Interstitial N in wurtzite GaN [P63mc] (charge +1, Cs symmetry) was studied in RPBE at r2SCAN's lattice, where its bond length N-N (at the defect) equals 1.272 Å.

A pair made of substitutional N on the O site and substitutional N on the O site in monoclinic zirconium dioxide (q = +4, 3-coordinate O site, point group C1) was studied in PBEsol at r2SCAN's lattice, where its bond length N-N (at the defect) equals 1.127 Å.